Computed values

Q: What does r²SCAN+rVV10 give for Ge-doped polar orthorhombic ZrO₂ (Pca2₁) with Ge on 6.25% of cation sites ((001) film, in-plane biaxial strain -3%, a single quasi-random Zr₃₀Ge₂O₆₄ configuration)?
A: The average Bader charge of Ge is 2.53 e, the average Bader charge of Zr is 2.68 e and the average Bader charge of O is -1.34 e.

Q: What does r²SCAN+rVV10 give for Ge-substituted Pbca Hf₀.₅Zr₀.₅O₂ (antipolar orthorhombic), Ge/(all cations) = 6.25% (lattice-matched to the polar phase's (111) plane under -2% biaxial strain, own minimum-energy orientation, cation disorder from a single Hf₁₅Zr₁₅Ge₂O₆₄ SQS)?
A: The average Bader charge of Ge is 2.51 e, the average Bader charge of Hf is 2.73 e, the average Bader charge of Zr is 2.69 e and the average Bader charge of O is -1.35 e.